First-principles data

bare molybdenum(110), inhibitor layer of benzoic acid (bound by PhCOOH → C7H5O2* + ½ H2), 1.54 nm² cell
functional: optB88-vdW//r2SCAN+rVV10
remark: r2SCAN+rVV10 missed its lab check on layers' densities and losses
differential reaction energy per molecule between coverages of 0 and 0.7 nm⁻²: -4.21 eV
differential reaction energy per molecule between coverages of 0.7 and 1.3 nm⁻²: -3.97 eV
differential reaction energy per molecule between coverages of 1.3 and 2 nm⁻²: -4.16 eV
differential reaction energy per molecule between coverages of 2 and 2.6 nm⁻²: -1.78 eV